{"formula": "U2Co2Sn", "sg": "P4/mbm, tetragonal", "xc": "r2SCAN meta-GGA", "density [g/cm³]": 12.7}
{"formula": "IrPd4Zn5", "sg": "P4/mmm, tetragonal", "xc": "r2SCAN meta-GGA", "plasma frequency [eV]": 5.66, "rms Fermi velocity [×10⁵ m/s]": 8.23, "resistivity times mean free path [×10⁻¹⁶ Ω m²]": 13.2, "lowest plasma frequency [eV]": 4.63, "highest plasma frequency [eV]": 6.11, "resistivity times mean free path along best axis [×10⁻¹⁶ Ω m²]": 11.0}